DFT results

Calculations on Cl on O's site next to Sc on Zr's site in monoclinic ZrO2 (P21/c) (charge -1, spin 1/2, on the O site with 3 Zr at a mean 2.09 Å, about C1 symmetry, nucleus: Zr with 7 O at 2.05 to 2.30 Å, 3.29 Å from the atom with the most spin) with PBEsol on HSE06 geometries (remark: not checked against measurements) yield a ⁹¹Zr nuclear quadrupole coupling constant (NQCC) of -20.2 MHz.